When an O atom (bonded to 1 In and 2 Ga; 2.87 Å from the defect) at an O vacancy holding one H (charge +1; as H on metal; the missing O was bonded to 2 In and 1 Ga; nearest metals Ga at 1.5 Å, In at 2.2 Å, In at 2.7 Å, Ga at 3.5 Å and Ga at 3.6 Å) in a-InGaZnO4 (cooling rate 270 K/ps) is calculated with r2SCAN (remark: not checked against measurements; a learned potential made the glass; without the cell's charged background, about 0.2 eV higher per unit of positive charge; with the core hole its sign may differ), the initial-state contribution to the O 1s binding energy shift from the average over O atoms in the defect-free film is 0.09 eV and the O 1s binding energy shift in the initial-state approximation, relative to the same atom without the defect is -0.04 eV.